Calculated properties

We ran r2SCAN on HSE06 geometries on Al on Si's site next to interstitial Cr in diamond cubic Si (Fd-3m) (charge +1, spin 2, about Cs symmetry, nucleus: Si with 4 Si at 2.33 to 2.41 Å and 1 Cr at 2.55 Å, 2.55 Å from the atom with the most spin) and found that its net unpaired spin inside the atomic Voronoi polyhedron is 0.062 electrons.